Simulation summary

crystal	system	method	remark	⁶⁷Zn NQCC (C_Q) [MHz]
amorphous In-Ga-Zn-O (In:Ga:Zn = 3:2:1)	Zn atom (bonded to 5 O at 2.01 to 2.18 Å), quenched structure 2, no defects	r2SCAN with semicore states	such values missed their lab check; a learned potential made the glass	18.2